* Ag14SnGe (Amm2), neutral Ag vacancy (site 4 of 7), 32-atom cell, from the pure elements: hybrid DFT (HSE06) (remark: doubtful: it includes the strain energy of another functional's geometry) defect formation enthalpy ΔHf 0.70 eV